DFT results

| compound | space group | case | functional | remark | result |
|---|---|---|---|---|---|
| Zn on Hf's site near the interface of amorphous HfO2 on amorphous In3GaZn2O8 | - | 0.9 Å into the amorphous HfO2 from interface 2, at a site bonded to 8 O | HSE06 hybrid DFT | one site in one model; includes a wider rearrangement of the stack; involves a charge at which the stack's own anions bond to each other; not converged with the cell's size; this method missed its lab check | effective Hubbard correlation energy U of the defect at charge +1 -0.24 eV |
| hydroxylated α-cristobalite SiO₂(101) (single silanols, 4.9 OH/nm²) | - | band of the Si-O stretch of O bonded to Si and Zr (one mode per cell) at the reacting site after the step O-SiMe3* + ZrCp(NMe2)3 → O-Zr(C5H5)(NMe2)2* + SiMe3(NMe2) (earlier: SiMe3(NMe2) binds at O-H and loses NMe2 as HNMe2), computational cell 1.6 nm² in area | rev-vdW-DF2 | the product may have lower forms | average length of the stretching bonds 1.610 angstrom |
| crystalline ZnCl₂ | Pna21 | etch reaction ZnCl2(s) + 2 H2O(g) → Zn(OH)2(g) + 2 HCl(g) | HSE06-D3(BJ)//r2SCAN+rVV10 | only r2SCAN+rVV10 has a lab check's verdict | overall energy of reaction per atom etched 3.67 eV |
| CH₂OH/Rh(100) adsorption system | - | - | optB88-vdW//rev-vdW-DF2 | the same calculation in rev-vdW-DF2 missed its lab check | ΔE_form with CH₄, H₂O and H₂ gases as the energy reference 0.76 eV |
| CH₃CH₂I* → C₂H₅* + I* step on ruthenium(0001) carrying 3.1 preadsorbed N,N'-dimethylacetamidinate (Me-amd) ligands per nm² | - | 1.59 nm² cell, Me-amd: N,N'-dimethylacetamidinate | r2SCAN+rVV10//rev-vdW-DF2 | the same calculation in rev-vdW-DF2 missed its lab check on clean surfaces' barriers; the clean surface's cell may differ in width | ΔΔE_TS (covered − clean, each vs. gas phase) 0.95 eV |
| surface reaction NH₃* + O* → NH₂* + OH* on an Mo/Si-terminated tetragonal MoSi₂(110) slab | - | - | r2SCAN+rVV10//rev-vdW-DF2 | not checked against measurements | reaction energy at infinite separation of the adsorbed species 0.47 eV |
| monoclinic hafnia | - | aluminum-copper pair (Al(Hf)–Cuᵢ), charge +3, spin 1/2, about C1 symmetry, nucleus: O with 1 Cu at 1.80 Å, 1 Al at 2.18 Å and 2 Hf at 2.23 to 2.36 Å, 2.61 Å from the atom with the most spin | PBEsol on HSE06 geometries | - | isotropic ¹⁷O HFCC -2.75 MHz; anisotropic part b of the ¹⁷O hyperfine interaction (A∥ = a_iso + 2b) -6.82 MHz; ¹⁷O C_Q -6.48 MHz; Voronoi spin population of the atom 0.042 electrons |
| Ge(100)-2×1 with both atoms of every dimer capped by a single H | - | reaction Ge-H* + ZrCp(NMe2)3 → Ge-NMe2* + ZrH(C5H5)(NMe2)2 (ligand's swap with surface hydrogen), slab model with a 1.28 nm² lateral cell | transition-state theory on rev-vdW-DF2//r2SCAN+rVV10 | not checked against measurements; a lower path may exist; the products lie above the transition state | log k (base 10, s⁻¹) referenced to the adsorbed state, T = 100 °C -0.8; log k (base 10, s⁻¹) referenced to the adsorbed state, T = 200 °C 1.9; log k (base 10, s⁻¹) referenced to the adsorbed state, T = 300 °C 3.6; log k (base 10, s⁻¹) referenced to the adsorbed state, T = 400 °C 4.8 |
| Si-Si bond-cleavage reaction of SiF₃-SiH₂PH₂ with OH⁻ in aqueous medium (P-doped Si cluster model) | - | 3 additional explicit water molecules, 1 M etchant, associative mechanism | ωB97M-V/C-PCM//B3LYP-D4 | this method missed its lab check | Gibbs energy change from the separated reactants to the first intermediate (adduct) at 25 °C -72.7 kJ/mol; Gibbs free energy ΔG at 25 °C of the second transition state, in which the Si–Si bond breaks, referenced to infinitely separated reactants -9.1 kJ/mol; free energy of intermediate 2, with the bond cleaved and a new group on the centre, relative to the isolated reactants at 25 °C -23.9 kJ/mol; Gibbs energy ΔG of the post-reactive complex relative to the reactants at infinite separation (25 °C) -185.9 kJ/mol |
| amorphous Si₃N₄ terminated with 4.3 F and 4.3 NH per nm² | - | Br atom (no bond to the surface; accepting 2 H bonds from N) of reacted HBr (split into Br (with no bond to the surface) and H (on N)), adsorbed at a surface density of 0.86 × 10¹⁴ per cm² | r2SCAN+rVV10 | one small patch, and a learned potential made the glass; the surface is metastable, as it has a lower form; other products may be lower | shortest accepted hydrogen-bond distance r(H···A) with N as donor 1.98 angstrom; vertical distance above the highest heavy atom of the adsorbate-free surface 0.8 angstrom |
| lone Al atom adsorbed on Ag(111) with both in-plane lattice constants expanded by 3% | - | - | transition-state theory on RPBE with r2SCAN+rVV10's prefactor | not checked against measurements; only a scale, as the barrier is under 3 kT | jump rate per path along the easiest diffusion direction at 25 °C 2.2e+12 s⁻¹; jump rate per path along the easiest diffusion direction at 100 °C 2.3e+12 s⁻¹; jump rate per path along the easiest diffusion direction at 250 °C 2.5e+12 s⁻¹; jump rate per path along the easiest diffusion direction at 400 °C 2.5e+12 s⁻¹ |
| an O vacancy with added F near the interface of orthorhombic Hf0.5Zr0.5O2(100) on amorphous SiO2 | - | 3.0 Å into the orthorhombic Hf0.5Zr0.5O2 from interface 1 | HSE06 hybrid DFT | one site in one model; shallow levels aren't counted | stable charge across the gap of orthorhombic Hf0.5Zr0.5O2 1 e |
| two-dimensional MoS₂ monolayer | - | one impact of a neutral 25 eV Ne atom, normal incidence, impact parameters 1.44 and 1.89 Å to two top-layer S atoms, slab at 0 K, depth measured from the topmost host atom, positive inward | r2SCAN molecular dynamics | one trajectory, not a mean | instantaneous slab kinetic energy (t = 212.9 fs) 11.29 eV; instantaneous slab kinetic energy (t = 424.9 fs) 11.25 eV |
| initially bare 4H-SiC(112̄0) after adsorption of 7.5 H per nm² | - | removal of one surface atom as SiH4(g), periodic surface cell, 1.07 nm² in area | RPBE//r2SCAN+rVV10 | not checked against measurements; an upper bound | energy cost of removal at the easiest site found, with any ligands abstracted from the surface 5.96 eV |
| Si–Ge bond cleavage in Si(OH)₃-Ge(GeH₃)₃ (a cluster model of SiGe) by F⁻ in aqueous solution | - | 3 additional explicit water molecules, 1 M etchant, associative mechanism | r2SCAN-D4/SMD//B3LYP-D4 | this method missed its lab check; the change with temperature is unreliable; ωB97M-V's barriers for Ge and SiGe are far above those from measured etch rates | base-10 logarithm of the per-bond Eyring rate in s⁻¹ at 80 °C and an etchant concentration of 1 mol L⁻¹ 5.4 |
| amorphous Ga-Zn oxide (Ga:Zn = 1:1) | - | Zn atom (bonded to 4 O; 1.83 Å from the defect) at an O vacancy (charge +2; the missing O was bonded to 2 Ga and 1 Zn; nearest metals Zn at 1.8 Å, Ga at 2.0 Å, Ga at 2.4 Å, Ga at 3.0 Å and Zn at 3.2 Å) | HSE06 on r2SCAN geometries | such values missed their lab check; a learned potential made the glass | ⁶⁷Zn NMR quadrupolar coupling parameter C_Q 34.1 MHz |
| wurtzite AlN | P63mc | Y on Al's site next to Zr on Al's site, in its lowest form at each charge | HSE06 hybrid DFT | not checked against measurements | min eig(P_ij), elastic dipole tensor, q = +1, E_F − E_VBM = 0 (positive for expansion) 25.3 eV; middle of the three eigenvalues of the elastic dipole P, charge state q = +1, Fermi level pinned at the VBM, P > 0 for expansion 28.3 eV; largest eigenvalue of the defect force-dipole tensor at charge +1, with the Fermi level at the valence band edge (positive when the defect expands the lattice) 28.7 eV |
| gas-phase addition Mo((CH3)3CN)2Cl2 + H2 → MoH((CH3)3CNH)((CH3)3CN)Cl2 | - | - | transition-state theory with Eckart tunneling on ωB97M-V//ωB97X-D3(BJ) | not checked against measurements; may be far slower at low pressure | log₁₀[k_∞(100 °C)/(cm³ molec⁻¹ s⁻¹)] -31.8; log₁₀[k_∞(200 °C)/(cm³ molec⁻¹ s⁻¹)] -27.9; log₁₀[k_∞(300 °C)/(cm³ molec⁻¹ s⁻¹)] -25.2; log₁₀[k_∞(400 °C)/(cm³ molec⁻¹ s⁻¹)] -23.2 |
| interstitial C near the interface of SiO2 on the polar faces of 4H-SiC (model 3) | - | 1.9 Å into the 4H-SiC from interface 1, the Si face, (0001), of 4H-SiC against SiO2, bonded to 1 C + 2 Si at charge +2, bonded to 4 Si at charge -2 | HISS | one site in one model; its depth differs with its charge; the same calculation in HSE06 missed its lab check | thermodynamic transition level ε(+2/+1) relative to the 4H-SiC valence band maximum 0.77 eV |
| short-circuited Pt(111)/wurtzite Al₀.₆₇Sc₀.₃₃N(0001)/Pt(111) capacitor | - | 8-cation-plane film, zigzag-chain ordered alloy, fcc Pt electrodes strained in-plane to match the film, sharp interfaces, single domain, terminal cation layer at the top interface fully substituted by Sc, P directed away from the top interface | LDA on r2SCAN+rVV10 geometries | not checked against measurements | out-of-plane electric field in the film (negative when opposite to the polarization) -1.1 MV/cm |
| S_Cu at the Al-terminated θ-CuAl₂(001)/N-terminated WC-type TaN(0001) coincidence interface | - | lowest-energy site, one solute atom per 1.08 nm², 3:15 surface unit cell match, twist angle 15°, TaN strain 0.1% and -3.7% | r2SCAN meta-GGA | an idealized interface, with no sites tried inside the TaN | smallest S-Cu spacing around the S solute 2.29 angstrom; smallest S-Al spacing around the S solute 2.36 angstrom; smallest S-N spacing around the S solute 3.00 angstrom; sulfur solute atomic volume from Voronoi analysis 17.3 Å³ |
| Pca2_1 ZrO₂ (011) slab in vacuum (8 cation layers) | - | polar axis [001], NH occupying surface O sites at a coverage of 3 per 38 Å² on each face | HSE06 on r2SCAN+rVV10 geometries | not checked against measurements; sensitive to the arrangement of H; the k-mesh can miss a band edge | electron affinity of the P+ face measured from the bulk E_C 0.18 eV; depth of the bulk conduction band minimum below the vacuum level of the negative polar face 0.69 eV |
| NiSi2 | Fm-3m | interstitial Sn | RPBE on r2SCAN geometries | not checked against measurements; it pushes an atom of Si off its site | heat of solution of Sn from bulk tin 4.75 eV |
| c-indium(III) oxide | - | silver dopant on an indium site (Ag(In)), charge +1, spin 1/2, on the In site with 6 O at a mean 2.18 Å, about Ci symmetry, nucleus: O with 1 Ag at 2.04 Å and 3 In at 2.21 to 2.26 Å, 2.04 Å from the atom with the most spin, mean of 4 alike | PBEsol on HSE06 geometries | - | isotropic ¹⁷O HFCC -7.74 MHz; anisotropic part b of the ¹⁷O hyperfine interaction (A∥ = a_iso + 2b) -5.97 MHz; ¹⁷O C_Q -6.69 MHz; Voronoi spin population of the atom 0.034 electrons |
| V_O filled by one H in amorphous In-W-O, In:W = 5:1 | - | average over sites, Fermi energy at the conduction band bottom, with respect to ½O₂ and ½H₂ | HISS | a learned potential made the glass; not checked against measurements; single trapped electrons weren't searched, and may be lower in hybrids; some of its traps are shallow in r2SCAN, and may ionise in a larger cell | defect formation energy, q = -1 4.11 eV |
| substitutional potassium on an hafnium site in a-Hf₄₁Si₁₁N₄₈ | - | averaged over sites | PBEsol on r2SCAN geometries | not checked against measurements; a learned potential made the glass; only 2 sites gave a value; sites were chosen for an easy hop of the host's atom | vacancy-mediated migration barrier into an adjacent Hf vacancy 0.11 eV |
| a free-standing (0001) film of 7 cation layers cut from α (corundum, R-3c) Al2O3 | - | indexed on a 4.8 × 4.8 × 13.0 Å cell, 2×2 cell, bare, doped with 1 La for Al per 78 Å² cell, dopants in the outermost cation layer | one-shot HSE06 on r2SCAN+rVV10 orbitals and geometries | not checked against measurements | solution energy (taking up hexagonal La2O3 and giving off corundum) -0.141 eV per La |
| HfZrO4 | Pc | Rh on Hf's site, net spin 1 μB at charge -2 and 0 μB at charge -3, in a metastable form at charge -3 | DD-r2SCAN | - | mass-weighted structural difference ΔQ = (Σ m_i ΔR_i²)^½ between charge states -2 and -3 4.09 amu^½ Å; ΔR_max between charge states -2 and -3 0.61 angstrom |
| amorphous InGaZnO_x (In/Ga/Zn molar ratio 2/3/1) | - | O atom (of a hydroxyl; neighbours Ga at 2.01 Å (which has 5 O), In at 2.18 Å (6 O), In at 2.38 Å (6 O); H at 0.972 Å; 0.97 Å from the defect) at interstitial H (charge +1; as a hydroxyl; nearest metals Ga at 2.5 Å, In at 2.6 Å, In at 2.8 Å, In at 2.8 Å and In at 3.1 Å) | r2SCAN meta-GGA | not checked against measurements; a learned potential made the glass; without the cell's charged background, about 0.2 eV higher per unit of positive charge; with the core hole its sign may differ | O 1s BE shift (initial state only) vs. mean O BE of the defect-free film 0.81 eV; ΔE_B(O 1s, initial state) with respect to the same site in the defect-free cell 1.63 eV |
| rupture of the Si–N linkage of Si(NHSiH₃)(NH₂)₂-NH₂, a molecular model of silicon nitride, by HF together with H₃PO₄ in aqueous medium | - | explicit solvation by 3 extra waters, 1 molar etchant in preassociated form, associative channel | ωB97M-V/SMD//B3LYP-D4 | this method missed its lab check; the change with temperature is unreliable; ωB97M-V's Si-N barriers are far below those from measured etch rates | activation free energy at 80 °C (largest rise from the reactants or any earlier minimum) 76.9 kJ/mol; log10 of the Eyring rate constant per bond (s⁻¹) at 80 °C and 1 M preassociated etchant 1.5; activation free energy at 160 °C (largest rise from the reactants or any earlier minimum) 76.2 kJ/mol; log10 of the Eyring rate constant per bond (s⁻¹) at 160 °C and 1 M preassociated etchant 3.8 |
| cubic CaF₂ (calcium fluoride) | Fm3̄m | lanthanum dopant on a calcium site (La(Ca)), total spin moment of 1 μB in the 0 charge state and 0 μB in the -1 charge state, with a metastable structure in the 0 charge state | r2SCAN meta-GGA | such energies were too low in their lab check | vertical photoionization energy for electron emission from charge state -1 1.93 eV; photon energy of vertical emission on hole capture at charge -1, if radiative 6.10 eV |
| Mg-W co-doped wurtzite GaN with 6.25% Mg and 2.08% W on the cation sites | - | zero external stress, single Ga₄₄Mg₃WN₄₈ SQS cell, lowest-lying free (unconstrained) switching path found, 48-f.u. cell | HSE06 on r2SCAN+rVV10 geometries | - | calculated electronic band gap (at the transition state) 2.66 eV |